Computed values

## the reaction HF* → F* + H* on Mo(321) precovered with 10.8 F per nm², 1.11 nm² cell
harmonic transition-state theory on rev-vdW-DF2 results
remark: this method missed its lab check on clean surfaces' barriers; the barrier may be too high, as the path starts above the reactants' lowest state
log₁₀ of the forward rate constant kf (s⁻¹) at 200 °C: 6.9
log₁₀ of the forward rate constant kf (s⁻¹) at 300 °C: 7.8
log₁₀ of the forward rate constant kf (s⁻¹) at 400 °C: 8.5
log10(k_rev/s⁻¹) at 300 °C, per site at unit coverages: 2.5
log₁₀ of the reaction probability per gas-surface collision at 300 °C, without blocking by the layer: -4.7

## the reaction CO* → C* + O* on Ru(10-15) precovered with 14.8 O per nm², 1.35 nm² cell
harmonic transition-state theory on r2SCAN+rVV10//rev-vdW-DF2 results
remark: the same calculation in rev-vdW-DF2 missed its lab check on clean surfaces' barriers; the barrier may be too high, as the path starts above the reactants' lowest state; the surface itself rearranges; the layer rearranges into a higher form than its reference, and a lower one may exist; the search may have missed a lower arrangement of the layer
log₁₀ of the forward rate constant kf (s⁻¹) at 200 °C: -24.5
log₁₀ of the forward rate constant kf (s⁻¹) at 300 °C: -18.2
log₁₀ of the forward rate constant kf (s⁻¹) at 400 °C: -13.7
log₁₀ of the reaction probability per gas-surface collision at 300 °C, without blocking by the layer: -21.8

## CHC(O)O + O → CC(O)O + OH reaction with all species adsorbed on Ir(211)
harmonic transition-state theory on rev-vdW-DF2 results
remark: this method missed its lab check on barriers
log10 of the forward rate coefficient in s⁻¹ per surface site at 200 °C, for unit coverages of the reactants: -3.8
log10 of the forward rate coefficient in s⁻¹ per surface site at 300 °C, for unit coverages of the reactants: -0.9
log10 of the forward rate coefficient in s⁻¹ per surface site at 400 °C, for unit coverages of the reactants: 1.1
log10(k_rev/s⁻¹) at 300 °C, per site at unit coverages: -3.2

## the reaction SiClF2* → SiClF* + F* on Si-terminated tetragonal MoSi2(112)
harmonic transition-state theory on rev-vdW-DF2 results
remark: this method missed its lab check on barriers; the saddle has no imaginary mode on a rigid slab
log₁₀ of the forward rate constant kf (s⁻¹) at 200 °C: 8.1
log₁₀ of the forward rate constant kf (s⁻¹) at 300 °C: 8.8
log₁₀ of the forward rate constant kf (s⁻¹) at 400 °C: 9.3
log10(k_rev/s⁻¹) at 300 °C, per site at unit coverages: 8.1

## dissociation of adsorbed H2O into adsorbed OH and H on O-precovered Rh(111) (7.9 O atoms per nm²), slab area 1.01 × 10⁻¹⁴ cm² per cell
harmonic transition-state theory on rev-vdW-DF2 results
remark: this method missed its lab check on clean surfaces' barriers; the layer rearranges into a higher form than its reference, and a lower one may exist; the barrier may be too high, as the path starts above the reactants' lowest state; the search may have missed a lower arrangement of the layer
log₁₀ of the forward rate constant kf (s⁻¹) at 200 °C: -6.8
log₁₀ of the forward rate constant kf (s⁻¹) at 300 °C: -3.3
log₁₀ of the forward rate constant kf (s⁻¹) at 400 °C: -0.9
log10(k_rev/s⁻¹) at 300 °C, per site at unit coverages: 5.2

## splitting of chemisorbed CH2CNCH2 into adsorbed CH2CNCH and a hydrogen adatom on Al-terminated RuAl(100)
harmonic transition-state theory on optB88-vdW//rev-vdW-DF2 results
remark: the same calculation in rev-vdW-DF2 missed its lab check on barriers; the barrier may be too low, as DFT didn't follow the whole path
log₁₀ of the forward rate constant kf (s⁻¹) at 200 °C: -4.4
log₁₀ of the forward rate constant kf (s⁻¹) at 300 °C: -1.2
log₁₀ of the forward rate constant kf (s⁻¹) at 400 °C: 1.0
log10(k_rev/s⁻¹) at 300 °C, per site at unit coverages: 4.9